Computed values

| compound | symmetry | case | method | result |
|---|---|---|---|---|
| CaZnP | C2/m | (110) surface, 14.9 Å film | r2SCAN | work function 3.76 eV |
| Ag-Cu compound Ag2Cu3 | P4/nmm, tetragonal | magnesium replacing silver (Mg_Ag) (13-fold site), 1 in every 16 substituted | r2SCAN+rVV10 | substitution energy -0.47 eV |
| Zr-Ti-Mn compound ZrTiMn4 | P-3m1, trigonal | (10-10)-oriented surface, 8.3-Å-thick slab | r2SCAN | density of states within about 0.2 eV of the Fermi level 1.175 states/eV per atom |
| Y-Cu-Al compound Y3CuAl5 | - | (10-10) thin film, ≈12-Å-thick layer with the outermost Y substituted by La, indices in the ordered crystal's lattice basis | rVV10 | density of states within about 0.2 eV of the Fermi level 0.598 states/eV per atom |